Simulation summary

Crystal  Case  Functional  Remark  Result
one Li atom on a free-standing 1H-WSe2 monolayer with an Se tetravacancy, two adjacent sites vacant in both the top and bottom faces  relaxed adsorption geometry  r2SCAN+rVV10  -  net Bader charge of Li 0.90 e; Hirshfeld atomic spin moment, Li 0.00 μB; net spin moment 1 μB; shortest Li–Se distance d_min 2.51 angstrom; shortest Li–W distance d_min 2.86 angstrom
bare Ge(100), with buckled dimers (p(2×2))  reacted HBr (split into Br (on Ge) and H (on Ge)), coverage 0.78 per nm²  r2SCAN on r2SCAN+rVV10 geometries  other products may be lower  ΔE_vac relative to the adsorbate-free surface 0.24 eV